At the r²SCAN level, an O atom (neighbours In at 2.04 Å (which has 5 O), In at 2.10 Å (5 O), In at 2.15 Å (6 O); 3.01 Å from the defect) at an O vacancy holding one H (charge 0; as H on metal; the missing O was bonded to 1 In and 2 Zn; nearest metals Zn at 1.3 Å, Zn at 2.1 Å, In at 2.1 Å, Ga at 3.1 Å and Zn at 3.7 Å) in amorphous InGaZnO<sub>4</sub> with a low mass density of 5.53 g cm⁻³ (remark: not checked against measurements; a learned potential made the glass; it may ionize in a larger cell; this form is never the stable one in HSE06) shows a ¹⁷O isotropic hfcc of -53.7 MHz, a ¹⁷O hyperfine tensor eigenvalue closest to zero of -40.1 MHz, an intermediate-magnitude principal value of the ¹⁷O hyperfine tensor of -40.5 MHz and a ¹⁷O hyperfine tensor eigenvalue of greatest magnitude of -80.5 MHz.